Calculated properties

Within r2SCAN, BaAu4In2 (I4/mmm, No. 139) is found to have a volume of 22.5 Å³ per atom.
YZrGe (P4/nmm, No. 129) was studied in r2SCAN, where its resistivity times mean free path along worst axis equals 44.4 ×10⁻¹⁶ Ω m².
ordered Hf0.2Zr0.8Ru (P4/mmm, No. 123) was studied in r2SCAN, where its states at the Fermi level equals 0.26 per eV per atom.
Within r2SCAN, KSrScSi2O7 (P21/c, No. 14) is found to have a mean Bader basin volume (K) of 18.3 Å³, a mean Bader basin volume (Sr) of 16.7 Å³, a mean Bader basin volume (Sc) of 8.5 Å³, a mean Bader basin volume (Si) of 2.8 Å³ and a mean Bader basin volume (O) of 15.5 Å³.